DFT results

Q: What does DSH give for Tl2NbO3F (I4mm)?
A: The calculated band gap is 3.76 eV.

Q: What does evGW@r2SCAN give for H4Pb2CuO4Cl2 (P4mm)?
A: The calculated band gap is 4.14 eV.

Task: estimate the revTPSS result for BeCaO2 (I-42d).
Answer: calculated band gap 4.94 eV

Experiment gives YN (Fm-3m) a band gap of 1.5 eV.
Task: estimate the WC result for rock-salt YN (Fm-3m) (remark: doubtful: the gap is so narrow that the bands may be crossed or inverted).
Answer: calculated band gap 0.11 eV

Q: What does DFT (PBEsol) give for orthorhombic FeNb3Y2Ge4 (C222) (at the lattice parameters of Y2TaNb3Ge4)?
A: The calculated band gap is 0.00 eV.

Q: What does GAM give for trigonal Be4Cd2Se3Te3 (P3m1) (ε_biax = +2.4% in the (0001) plane)?
A: The calculated band gap is 0.64 eV.

Task: estimate the r2SCAN0 result for tetragonal Sr6CSCl6 (P4/mmm).
Answer: calculated band gap 0.57 eV

Task: estimate the DFT (PBEsol) result for rhombohedral AmP (R-3m) (remark: not the ground state).
Answer: calculated band gap 0.00 eV

Q: What does LAK give for In5N3As2 (I4/mmm) (at 12 GPa)?
A: The calculated band gap is 0.00 eV.

Q: What does vdW-DF give for trigonal ordered InTe0.5Se0.5 (P3m1) (remark: doubtful: the gap is so narrow that the bands may be crossed or inverted)?
A: The calculated band gap is 0.03 eV.

Q: What does HSE06 hybrid DFT give for rhombohedral Sb3Ga4P6As (R3m)?
A: The calculated band gap is 0.00 eV.

Task: estimate the DFT-LDA result for tetragonal PbSn3Ag4Ba2 (P-4m2).
Answer: calculated band gap 0.00 eV

Task: estimate the r2SCANh result for monoclinic Cu4Sb4Se3STe4 (Pm) (ε_biax = -1% in the (001) plane).
Answer: calculated band gap 0.99 eV

When Cd0.75Hg0.25Te (alloy, F-43m) is measured, the optical gap is 1.15 eV (film, electrodeposited as x = 0.72, annealed at 300 C with Hg loss, optical absorption).
Q: What does HSE06 hybrid DFT give for monoclinic ordered Cd0.75Hg0.25Te (Pc)?
A: The calculated band gap is 1.05 eV.

Task: estimate the GW (G0W0@r2SCAN) result for rhombohedral ZnCd4STe4 (R3m).
Answer: calculated band gap 1.24 eV

Q: What does r2SCAN meta-GGA give for B2 CoSi ([001] axis strained uniaxially by -1.6%)?
A: The calculated band gap is 0.00 eV.

Task: estimate the r2SCAN meta-GGA result for TlVF8 (Amm2) (-1% uniaxial strain along [001]).
Answer: calculated band gap 2.05 eV

Task: estimate the SCAN+rVV10 result for hexagonal Al5Fe (P-62m).
Answer: calculated band gap 0.00 eV

Q: What does r2SCAN+D3(BJ) give for triclinic C10H20MgO12 (P-1)?
A: The calculated band gap is 3.39 eV.

Task: estimate the TM result for SrCaZr2O6 (Pmn21).
Answer: calculated band gap 4.00 eV

Q: What does BEEF-vdW give for tetragonal Ga2CuIr2FeTi2 (P-4m2)?
A: The calculated band gap is 0.00 eV.

Q: What does HISS give for orthorhombic AlYC (Cmcm)?
A: The calculated band gap is 0.00 eV.

Task: estimate the GW (G0W0@r2SCAN) result for tetragonal TaCrSr2O6 (I4/m) (remark: not the ground state).
Answer: calculated band gap 3.22 eV

Task: estimate the SCAN result for Na8SF6 (R-3) (on the lattice of Ag8SF6).
Answer: calculated band gap 3.36 eV

Task: estimate the DD-RSH-CAM result for tetragonal CSe2 (P42/mnm) (at p = 2 GPa).
Answer: calculated band gap 2.99 eV

Q: What does DFT (PBEsol) give for orthorhombic Ni4Zr3Ge4 (Immm) (ε_biax = +1.2% in the (001) plane)?
A: The calculated band gap is 0.00 eV.

Q: What does GFN1-xTB (tight binding) give for rhombohedral ZrSi4C5 (R3m) (at the lattice parameters of TiSi4C5)?
A: The calculated band gap is 0.99 eV.

Task: estimate the optB88-vdW result for tetragonal PdV5 (P4/mmm) (ε_biax = +1.6% in the (001) plane).
Answer: calculated band gap 0.00 eV

Q: What does DFT (PBEsol) give for monoclinic CrNb6 (C2/m) ((010) in-plane biaxial strain of +3%, no out-of-plane cell relaxation)?
A: The calculated band gap is 0.00 eV.

Task: estimate the DFT (PBEsol) result for calcium ferrite-type Al2CaO4 (Pnma).
Answer: calculated band gap 4.80 eV

Task: estimate the PBE0@PBE result for trigonal BaSb2O6 (P-31m) (at the lattice parameters of PbSb2O6).
Answer: calculated band gap 5.47 eV

Q: What does HSE06 hybrid DFT give for orthorhombic InFe2Y2 (Cmmm) (ε_biax = +1.6% in the (010) plane)?
A: The calculated band gap is 0.00 eV.